1. Ru at the Σ3 (111)[1-10] symmetric tilt grain boundary in bcc Mo, substituting for Mo, 2.91 solute atoms per nm²: DFT-r2SCAN minimum Ru-Mo distance 2.43 Å, Q_Bader of solute Ru -1.03 e, dilation normal to the GB plane relative to the clean GB -0.07 Å